When an O atom (neighbours Ga at 1.88 Å (which has 4 O), Ga at 1.91 Å (4 O), Zn at 2.06 Å (4 O), Zn at 2.40 Å (4 O); 2.29 Å from the defect) at an O vacancy (charge 0; the missing O was bonded to 1 In, 1 Ga and 1 Zn; nearest metals Zn at 2.2 Å, In at 2.2 Å, Ga at 2.6 Å, Zn at 3.2 Å and Zn at 3.3 Å) in low-density amorphous InGaZnO4 (5.53 g/cm³) (convolved with a 1 eV broadening function, energies calibrated on the observed peak of ZnO) is calculated with LAK with a full core hole on r2SCAN geometries (remark: not checked against measurements; a learned potential made the glass; it may ionize in a larger cell), the cross section at the 1st of 2 maxima in the O K-edge NEXAFS spectrum is 1.47 Mb and the oxygen K-edge photoabsorption cross section at peak 2 of 2 is 0.38 Mb.

When an O atom (neighbours In at 2.08 Å (which has 5 O), In at 2.20 Å (6 O), In at 2.29 Å (5 O), In at 2.45 Å (6 O); 2.32 Å from the defect) at an O vacancy (charge +2; the missing O was bonded to 4 In; nearest metals In at 2.5 Å, In at 2.5 Å, In at 2.5 Å, In at 2.7 Å and In at 3.5 Å) in amorphous In2O3 (1 eV broadening, energy scale calibrated to ZnO's measured peak) is calculated with LAK with a full core hole on r2SCAN geometries (remark: not checked against measurements; a learned potential made the glass), the cross section at the 1st of 4 maxima in the O K-edge NEXAFS spectrum is 0.73 Mb, the oxygen K-edge photoabsorption cross section at peak 2 of 4 is 0.71 Mb, the O K-edge NEXAFS cross section at the 3rd of 4 maxima is 0.72 Mb and the O K-edge absorption cross section at the 4th of 4 peaks is 0.35 Mb.

When an O atom (neighbours In at 2.16 Å (which has 6 O), In at 2.19 Å (6 O), In at 2.20 Å (6 O), In at 2.39 Å (5 O)) in amorphous InZnO_x (In/Zn = 2/1) (pristine, quenched model 5, 1 eV broadening, energies calibrated against the measured ZnO peak) is calculated with r2SCAN with half a core hole (remark: not checked against measurements; a learned potential made the glass), the cross section at the 1st of 3 maxima in the O K-edge NEXAFS spectrum is 0.93 Mb, the oxygen K-edge photoabsorption cross section at peak 2 of 3 is 0.90 Mb and the O K-edge NEXAFS cross section at the 3rd of 3 maxima is 0.92 Mb.

When the mean spectrum of 8 random O atoms in amorphous In-Zn oxide (In:Zn = 1:2) (defect-free, quenched sample 7, 1 eV broadening, energy scale calibrated to ZnO's measured peak) is calculated with r2SCAN with a full core hole (remark: not checked against measurements; a learned potential made the glass), the cross section at the 1st of 2 maxima in the O K-edge NEXAFS spectrum is 0.92 Mb and the oxygen K-edge photoabsorption cross section at peak 2 of 2 is 0.79 Mb.

When an O atom (neighbours Ga at 1.85 Å (which has 4 O), Zn at 1.90 Å (4 O), In at 2.17 Å (6 O)) in amorphous oxide with a metal composition of In:Ga:Zn = 3:2:1 (pristine, quenched model 4, 1 eV broadening, energies calibrated against the measured ZnO peak) is calculated with r2SCAN with half a core hole (remark: not checked against measurements; a learned potential made the glass), the cross section at the 1st of 3 maxima in the O K-edge NEXAFS spectrum is 0.97 Mb, the oxygen K-edge photoabsorption cross section at peak 2 of 3 is 1.01 Mb and the O K-edge NEXAFS cross section at the 3rd of 3 maxima is 0.56 Mb.

We ran LAK with a full core hole on r2SCAN geometries on an O atom (of a hydroxyl; neighbours Ga at 1.87 Å (which has 4 O), Ga at 1.88 Å (4 O); H at 1.014 Å; 1.01 Å from the defect) at interstitial H (charge +1; as a hydroxyl; nearest metals Ga at 2.3 Å, Ga at 2.4 Å, Ga at 2.7 Å, Ga at 2.8 Å and In at 2.9 Å) in amorphous InGaO_x (In/Ga = 1/1) (convolved with a 1 eV broadening function, energies calibrated on the observed peak of ZnO) (remark: not checked against measurements; a learned potential made the glass) and found that its σ_peak of the O K-edge absorption (single peak) is 1.76 Mb.

We ran r2SCAN with a full core hole on an O atom (neighbours Ga at 1.86 Å (which has 4 O), Ga at 1.87 Å (4 O), Ga at 1.94 Å (5 O)) in amorphous InGaO_x (In/Ga = 1/5) (pristine, quenched model 3, 1 eV broadening, energies calibrated against the measured ZnO peak) (remark: not checked against measurements; a learned potential made the glass) and found that its cross section at the 1st of 3 maxima in the O K-edge NEXAFS spectrum is 1.08 Mb, its oxygen K-edge photoabsorption cross section at peak 2 of 3 is 1.16 Mb and its O K-edge NEXAFS cross section at the 3rd of 3 maxima is 1.04 Mb.

When an O atom (neighbours Zn at 1.99 Å (which has 4 O), In at 2.10 Å (6 O), In at 2.23 Å (6 O), In at 2.28 Å (5 O)) in amorphous InZnO_x (In/Zn = 1/1) (pristine, quenched model 5, 1 eV broadening, energies calibrated against the measured ZnO peak) is calculated with r2SCAN with a full core hole (remark: not checked against measurements; a learned potential made the glass), the cross section at the 1st of 2 maxima in the O K-edge NEXAFS spectrum is 1.17 Mb and the oxygen K-edge photoabsorption cross section at peak 2 of 2 is 0.80 Mb.

When an O atom (neighbours Ga at 1.96 Å (which has 5 O), Zn at 2.00 Å (4 O), In at 2.06 Å (4 O)) in amorphous oxide with a metal composition of In:Ga:Zn = 1:1:2 (pristine, quenched model 8, 1 eV broadening, energies calibrated against the measured ZnO peak) is calculated with r2SCAN with half a core hole (remark: not checked against measurements; a learned potential made the glass), the cross section at the 1st of 3 maxima in the O K-edge NEXAFS spectrum is 0.91 Mb, the oxygen K-edge photoabsorption cross section at peak 2 of 3 is 1.06 Mb and the O K-edge NEXAFS cross section at the 3rd of 3 maxima is 0.50 Mb.

We ran LAK with a full core hole on r2SCAN geometries on an O atom (neighbours Ga at 1.92 Å (which has 4 O), Ga at 2.02 Å (4 O), Zn at 2.04 Å (4 O), Zn at 2.14 Å (4 O)) in amorphous In-Ga-Zn oxide (In:Ga:Zn = 1:3:2) (defect-free, quenched sample 8, 1 eV broadening, energy scale calibrated to ZnO's measured peak) (remark: not checked against measurements; a learned potential made the glass) and found that its cross section at the 1st of 2 maxima in the O K-edge NEXAFS spectrum is 1.68 Mb and its oxygen K-edge photoabsorption cross section at peak 2 of 2 is 0.40 Mb.

When an O atom (neighbours Ga at 1.83 Å (which has 5 O), Ga at 1.86 Å (4 O), Zn at 2.06 Å (5 O)) in amorphous In-Ga-Zn oxide (In:Ga:Zn = 1:4:1) (defect-free, quenched sample 1, 1 eV broadening, energy scale calibrated to ZnO's measured peak) is calculated with r2SCAN with a full core hole (remark: not checked against measurements; a learned potential made the glass), the cross section at the 1st of 2 maxima in the O K-edge NEXAFS spectrum is 1.06 Mb and the oxygen K-edge photoabsorption cross section at peak 2 of 2 is 0.85 Mb.

We ran r2SCAN with half a core hole on an O atom (neighbours Ga at 1.87 Å (which has 4 O), Ga at 1.88 Å (4 O), Ga at 1.91 Å (4 O)) in amorphous InGaO_x (In/Ga = 1/2) (pristine, quenched model 5, 1 eV broadening, energies calibrated against the measured ZnO peak) (remark: not checked against measurements; a learned potential made the glass) and found that its cross section at the 1st of 3 maxima in the O K-edge NEXAFS spectrum is 1.13 Mb, its oxygen K-edge photoabsorption cross section at peak 2 of 3 is 1.25 Mb and its O K-edge NEXAFS cross section at the 3rd of 3 maxima is 1.21 Mb.